First-principles data

monoclinic LaPt2Ge2 in P2_1/c, no. 14 by DFT (r2SCAN) => energy of formation -1.05 eV per atom
Mn7Os3 intermetallic in P2_1, no. 4 by DFT (r2SCAN) => energy of formation -0.10 eV per atom
iron silicide (Fe5Si) in Immm, no. 71 by DFT (r2SCAN) => energy of formation -0.14 eV per atom
SrCu2GeS4 in I-42m, no. 121 by hybrid DFT (HSE06) => theoretical least direct gap 1.97 eV
cobalt nickel antimonide (CoNiSb6) in C2/m, no. 12, (010) facet, ISPIN = 1 by r2SCAN+rVV10 => surface energy 0.84 J/m²
LaTi2Rh2 intermetallic in I4/mmm, no. 139 by DFT (r2SCAN) => volume 19.9 Å³ per atom
NdZnSbO in P4/nmm, no. 129, (102) facet by HSE06, as a correction to r2SCAN+rVV10 (remark: 4f levels left out) => ionisation energy by HSE06 3.95 eV, electron affinity by HSE06 at the most stable face 3.11 eV
BaSiO3 in R-3m, no. 166 by DFT (r2SCAN) => energy of formation -2.99 eV per atom [lab value: BaSiO3 (P212121): formation enthalpy = -1610 kJ/mol]
Mg16Ga8SbP7N32 in Cm, no. 8 by r2SCANh => theoretical band gap 3.69 eV
zirconium tantalum nitride (Zr3TaN4) in P-6m2, no. 187 by DFT (r2SCAN) => density 9.10 g/cm³, energy above competing phases 87 meV/atom, cohesive energy 7.22 eV/atom, states at Fermi level 0.40 per eV per atom
Sr16ZrGe15O48 in Fm-3m by r2SCANh => energy of formation -2.52 eV per atom
terbium boride (TbB) in R-3m, no. 166 by r2SCAN+D4 => density 8.26 g/cm³, energy above competing phases 37 meV/atom, states at Fermi level 0.62 per eV per atom
MoGeAs in C2/m, no. 12 by DFT (r2SCAN) => bulk modulus 146 GPa
Th2Tl intermetallic in I4/mcm, no. 140, (001) facet by DFT-PBEsol => surface energy 1.23 J/m²
niobium chromium carbide (Nb2Cr2C3) in R-3m, no. 166 by DFT (r2SCAN) => shear modulus 57 GPa, Young's modulus 155 GPa
Si16SeS31 in C2 by B3LYP => volume 24.1 Å³ per atom
Pt3Ge2 in Pnma, interstitial Ni by DFT (r2SCAN) => binding energy of one added Ni atom -0.34 eV, volume that one added Ni atom takes up 7.5 Å³, change of the cell's net moment with one Ni atom added 0.00 μB
Ge5Te6 in R-3m, no. 166 by DFT (r2SCAN) => shear modulus 8 GPa, Young's modulus 23 GPa
Pb3GeO5 in P21 by hybrid DFT (HSE06) => theoretical least direct gap 3.40 eV, theoretical band gap with spin-orbit coupling 3.14 eV
Pb9TiO11 in P4, (110) surface by r2SCAN+rVV10 => surface energy 0.65 J/m²
Sr2CuAl7 intermetallic in P-4m2, no. 115, nitrogen at an interstitial site (N_i) by DFT (r2SCAN) => binding energy of one added N atom 1.25 eV, volume that one added N atom takes up 9.0 Å³, change of the cell's net moment with one N atom added 0.00 μB
Ca3Zn2Sn3 in Cmcm, (131) surface by DFT (r2SCAN) => work function 3.73 eV
CuIn3P2Te2 in P-4m2, no. 115 by a search for surface states (r2SCAN+rVV10) (remark: a narrow gap among heavy atoms, without spin-orbit coupling) => theoretical reach of empty surface states into the gap 0.00 eV, theoretical reach of filled surface states into the gap 0.00 eV, theoretical part of the gap that surface states fill 0.00 eV
TlGaTe2 in I4/mcm, (321) surface by DFT (r2SCAN) => surface energy 0.22 J/m²
Ba2SiSe4 in P2_1/m, no. 11 by G0W0@r2SCAN (with r2SCAN's spin-orbit coupling added) => theoretical least direct gap by G0W0 with spin-orbit coupling 3.91 eV, theoretical excess of the least direct gap over the band gap by G0W0 with spin-orbit coupling 0.00 eV
manganese vanadium telluride (MnVTe3) in R-3, no. 148 by r2SCAN+rVV10 => density 6.33 g/cm³, energy above competing phases 60 meV/atom, cohesive energy 3.65 eV/atom, states at Fermi level 0.74 per eV per atom
Ag2HgGeTe3S in Cm by HSEsol => net moment 0.00 μB per atom
ScZnGa2 intermetallic in P4/mmm, no. 123, (101) facet by DFT (LDA) => surface energy 1.63 J/m²
La3Pd3Au2 intermetallic in P-62m, no. 189, (0001) facet by RPA, on RPBE's structures => adsorption energy of H in the RPA -0.70 eV, adsorption energy of CO in the RPA -1.69 eV, adsorption energy of H less that of CO in the RPA 0.99 eV
barium silicide (BaSi2) in P4_332, no. 212, (520) facet by DFT (r2SCAN) => surface energy 0.75 J/m²
ZnAl2O4 spinel by hybrid DFT (HSE06) => theoretical least direct gap 5.99 eV
Ti2MoZn intermetallic in Fm-3m, no. 225, (110) facet by the study of adsorption in HSE06+D4 (starting from r2SCAN's structures) => adsorption energy of CO by HSE06+D4 -2.876 eV